Computed values

| Crystal | Space group | Theory | Remark | Result | observed |
|---|---|---|---|---|---|
| D024 Ni₃Ti | - | rVV10 | - | lattice constant a 5.128 Å; lattice constant c 8.372 Å | a = 5.093, c = 8.276 Å (η, D0_24) |
| rock-salt NbC | No. 225 | vdW-DF-cx | the same as its TO mode, since it is a metal in this method | LO phonon at Γ 539 cm⁻¹ | - |